Simulation summary

crystal  space group  measured  functional  result
Bi₄(P₂S₆)₃  P2₁/c  -  r2SCAN+SOC  r2SCAN gap with the coupling 1.57 eV
VPt₉In₂  P4/mmm  -  r2SCAN meta-GGA  log moment slope with log volume 2.00; hydrostatic bulk modulus 229 GPa
CsRb₂AlS₃  C2/m  -  r2SCAN+rVV10 shifted to the HSE06 gap  refractive index at long wavelengths 1.88; electronic permittivity 3.53; refractive index at 589 nm 1.93; birefringence at long wavelengths 0.040; birefringence at 589 nm 0.048; Abbe number 23
RbInVBr₆  P-31c  -  r2SCAN+U+rVV10  volume 34.2 Å³/atom
KCoUN3  P21/m  -  r2SCAN meta-GGA  nearest neighbours (Co–N) 1.88 Å; nearest neighbours (U–N) 2.16 Å; nearest neighbours (K–N) 2.91 Å
SrFeGe₃  I4mm  -  r2SCAN+SOC  orbital moments (spins along c, Fe) 0.047 μB; orbital moments (spins along a, Fe) 0.074 μB
Sr2InAl  Amm2  -  r2SCAN meta-GGA  reflectance (450 nm) 52 %; reflectance (550 nm) 49 %; reflectance (633 nm) 50 %; reflectance (650 nm) 53 %
Ac2SeF4  R-3m  -  r2SCAN meta-GGA  hole mass (in the ab plane) 1.2 m_e
ZrTa4Mo5  P4/mmm  -  r2SCAN meta-GGA  wavelength (dip in reflectance) 480 nm; reflectance (dip in reflectance) 48 %
CuGa₅Te₈  P-42m  -  r2SCAN+rVV10  computed least direct gap slope with log volume 2.98 eV; hydrostatic bulk modulus 39.0 GPa
Li₂La₃AmSb₂O₁₂  P1  -  r2SCAN meta-GGA  electrons per atom (filled shells, Am 5f) 6.2; band centre from the valence band top (filled shells, Am 5f) -0.53 eV; electrons per atom (filled shells, Sb 5s) 0.7; band centre from the valence band top (filled shells, Sb 5s) -8.77 eV; electrons per atom (filled shells, Sb 5p) 1.0; band centre from the valence band top (filled shells, Sb 5p) -5.64 eV
Fr₂NaAmCl₆  Fm-3m  -  r2SCAN+rVV10  effective density of valence states at 300 K 1.1e+21 per cm³; distance to the next valence band of its spin 0.00 eV; distance to the valence top of the other spin 1.64 eV
NaInSnBr₄  P2₁/m  -  r2SCAN+rVV10  field gradient Vzz (Na) 0.54 ×10²¹ V/m²; field gradient's asymmetry (Na) 0.53; quadrupole coupling size (Na) 1.36 MHz; highest NQR line (Na) 0.714 MHz; field gradient Vzz (In) -10.2 ×10²¹ V/m²; field gradient's asymmetry (In) 0.55
Sr3Au3Zn8  C2/m  -  r2SCAN meta-GGA  unscreened plasma energy of free electrons 4.36 eV; least unscreened plasma energy over polarisations 3.82 eV; lowest plasmon 10.98 eV; plasmonic quality −ε1/ε2 at 633 nm 0.87; sunlight absorbed by an opaque piece 30 %; daylight through a 10 nm film 29 %
La₆PSe₃S₂  C2/m  -  r2SCAN+rVV10  reflectance (450 nm) 19 %; reflectance (550 nm) 11 %; reflectance (633 nm) 24 %; reflectance (650 nm) 33 %
LiCeF₅  I4₁/a  -  r2SCAN meta-GGA  hole mass (in the ab plane) 19 m_e; hole mass (along c) 17 m_e
Y₂AuGa  P4/mmm  -  r2SCAN meta-GGA  colour CIELAB (L*) 80; colour CIELAB (a*) 0.00; colour CIELAB (b*) 8; colour CIELAB (C*) 8
Mg₂Mn₃VS₈  C2/m  -  r2SCAN meta-GGA  mean spins with what they induce (V) 2 μB
Ir₂ZrIn  I4/mmm  -  r2SCAN meta-GGA  mean Bader basin volume (Ir) 20.9 Å³; mean Bader basin volume (In) 14.6 Å³
1T-TiS2  P-3m1  electron mass = 1.5 m_e (C6, single crystal, 9e+20 carriers per cm³, 298 K, n-type, Ti-rich), electron mass = 1.5 m_e (C6 (CdI2 type), 9e+20 carriers per cm³, 298 K, n-type, slightly Ti-rich)  r2SCAN+rVV10  electron mass (in the ab plane) 0.52 m_e; electron mass (along c) 1.3 m_e
orpiment (arsenic trisulfide)  P2₁/c  -  r2SCAN+rVV10  elastic constant (C44) 12.6 GPa; elastic constant (C55) 28.3 GPa; elastic constant (C66) 5.1 GPa; elastic constant (C15) -1.0 GPa; elastic constant (C25) 1.4 GPa; elastic constant (C35) 0.1 GPa
Nb5VRh2  P-4m2  -  r2SCAN meta-GGA  reflectance (450 nm) 65 %; reflectance (550 nm) 67 %; reflectance (633 nm) 66 %; reflectance (650 nm) 66 %
Ce2In  P63/mmc  -  r2SCAN meta-GGA  site moments (In) -0.11 μB
Na2TlCeBr6  R3  -  r2SCAN+U  distance to the next valence band of its spin 0.80 eV; distance to the valence top of the other spin 0.79 eV